Simulation summary

Compound & Symmetry & Case & Theory & Result \\
\hline
wurtzite CdSe & P6$_3$mc & $\mathrm{Ir_{Cd}}$ defect & r2SCAN+rVV10 & Bader charge of the Ir atom in charge state +2 0.32 e; Bader charge of the Ir atom in charge state 0 0.27 e \\
ordered Ga$_{0.875}$Al$_{0.125}$As & F$\bar{4}$3m & $\mathrm{Ir_{Ga}}$ defect, chemically ordered alloy, 4a site, 4 As neighbors, mean bond length 2.46 Å & r²SCAN & Bader charge of the Ir atom in charge state +2 -0.22 e; Bader charge of the Ir atom in charge state +1 -0.24 e; Bader charge of the Ir atom in charge state 0 -0.30 e; Bader charge of the Ir atom in charge state -1 -0.35 e \\